crystal; space group; case; theory; remark; result
zirconium tin nitride Zr₃SnN; No. 63; -; DFT-r2SCAN; -; bulk modulus K 144 GPa
potassium barium tantalum oxide K₂BaTa₂O₇; No. 139; -; DD-RSH-CAM; -; calculated band gap 5.08 eV
Zn₃SeTe₂; No. 21; +0.75% biaxial strain parallel to (001); DFT-HSE06; -; "calculated lowest direct bandgap 1.119 eV; orientationally averaged effective hole mass (harmonic average) 0.314 mₑ; strain energy per atom 0.673 meV atom⁻¹; average in-plane stress (σxx + σyy)/2 (tensile > 0) 0.701 GPa"
HP1-SiS2; P21/c; -; evGW0@r2SCAN; -; calculated lowest direct bandgap 5.402 eV
Cu2In5; C2/m; -; DFT-HSE06; -; atomic volume 21.9 Å³/atom
C₂H₁₂Al₂N₂; No. 14; -; rVV10; -; effective mass of electrons 0.98 mₑ
ScMnCu₂ intermetallic; No. 123; -; DFT-PBEsol; without LO-TO splitting; maximum zone-center phonon frequency (no LO-TO splitting) 272 cm^-1
GaAl5N5Sb; P3m1; -; vdW-DF; -; density of states within about 0.4 eV of the Fermi energy 0.094 states/eV per atom
cadmium mercury selenide CdHgSe₂; No. 122; -; DFT (LDA); -; calculated band gap 0.00 eV
Hg₂ZnMg₃S₄Se₂; No. 1; -; DFT-r2SCAN; -; calculated lowest direct bandgap 1.919 eV
magnesium cobalt germanide MgCo₂Ge; No. 123; -; RPA@r2SCAN; doubtful: it includes the strain energy of another functional's geometry; E_f -0.04 eV per atom
Ti₆FeGa₂ intermetallic; No. 189; -; r2SCAN+rVV10; -; density of states within about 0.2 eV of the Fermi energy 1.134 states/eV per atom
C₁₄H₂₄Si₂; No. 12; pressure: 2 GPa; r2SCAN+rVV10; doubtful; effective mass of electrons 1.72 mₑ
CrCu₄Rh₂Pd intermetallic; No. 115; -; DFT-r2SCAN; -; total magnetic moment per atom 0.29 μB per atom
Cs2U2O7; C2/m; +0.75% biaxial strain in the (001) plane; PET-OMat-S (machine-learned potential); -; "strain energy per atom 1.248 meV atom⁻¹; average in-plane stress (σxx + σyy)/2 (tensile > 0) 1.281 GPa"
GaNbO4; C2/m; -; DFT-PBEsol; doubtful; orientationally averaged effective hole mass (harmonic average) 2.394 mₑ